Calculated properties

We ran TM on the (100) surface plane of TiAl3N4 [I4/mmm] (10.3 Å film) and found that its density of states within about 0.2 eV of the Fermi energy is 0.330 states/eV per atom.
We ran HSE06 hybrid DFT on the (101) surface plane of La4PdZn [P4/mcc] (4.7 Å film) and found that its density of states within about 0.2 eV of the Fermi energy is 1.036 states/eV per atom.
We ran DFT (PBEsol) on a (100) thin film of W2RuNi (about 8 Å thick ({110} on the underlying tetragonal axes)) and found that its density of states within about 0.2 eV of the Fermi energy is 0.822 states/eV per atom.
We ran DFT (PBEsol) on the (001) surface plane of CeAgSi2 [Cmcm] (8.3 Å film) and found that its density of states within about 0.2 eV of the Fermi energy is 1.941 states/eV per atom, its spin polarisation near the Fermi level is 60.30 % and its max. atomic spin moment ms is 0.733 Bohr magnetons.
We ran HSE12s on the (10-10) surface plane of ZrCu2Sn [P63/mmc] (7.4 Å film) and found that its density of states within about 0.2 eV of the Fermi energy is 0.385 states/eV per atom.
When NbMnRuIr [F-43m] is calculated with HSE06 hybrid DFT, the density of states within about 0.2 eV of the Fermi energy is 0.109 states/eV per atom, the spin polarisation near the Fermi level is -14.91 % and the max. atomic spin moment ms is 4.257 Bohr magnetons.
We ran r2SCAN meta-GGA on the (110) surface plane of MnFe2Ge [Fm-3m] (7.9 Å film) and found that its density of states within about 0.2 eV of the Fermi energy is 0.781 states/eV per atom, its spin polarisation near the Fermi level is -26.49 % and its max. atomic spin moment ms is 3.405 Bohr magnetons.
We ran HSE06 hybrid DFT on the (100) surface plane of Ag8As [I4/mmm] (4.3 Å film) (remark: doubtful) and found that its density of states within about 0.2 eV of the Fermi energy is 0.358 states/eV per atom.
When FeCo2Ni2 [R3m] is calculated with DFT-LDA, the density of states within about 0.2 eV of the Fermi energy is 1.206 states/eV per atom, the spin polarisation near the Fermi level is -63.99 % and the max. atomic spin moment ms is 2.363 Bohr magnetons.
When the (110) surface plane of AuAgIn [I4mm] (15.2 Å film) is calculated with MVS, the density of states within about 0.2 eV of the Fermi energy is 0.283 states/eV per atom.
When the (010) surface plane of ScZr4In [Cmmm] (7.1 Å film) is calculated with HISS, the density of states within about 0.2 eV of the Fermi energy is 1.677 states/eV per atom.
When the (11-20) surface plane of BaAuGe [P-6m2] (6.7 Å film) is calculated with r²SCAN+SOC, the density of states within about 0.2 eV of the Fermi energy is 0.773 states/eV per atom.